Calculated properties

compound & symmetry & case & functional & remark & surface energy [J m⁻²] \\
\hline
(100)-oriented PuOs$_2$Si$_2$ surface & I4/mmm & d$_{slab}$ = 4.1 Å & DFT (r2SCAN) & doubtful & 2.31 \\